Calculated properties

compound, symmetry, case, functional, remark, substitution energy E_sub [eV]
trigonal Al2NP, P3m1, "Sn_P (site 2 of 2), substituted fraction x = 1/8", r2SCAN, doubtful, 3.41
monoclinic Na2CoF2Cl2, C2/m, "Se_Cl, substituted fraction x = 1/8", HSE06, doubtful: it includes the strain energy of another functional's geometry, 3.42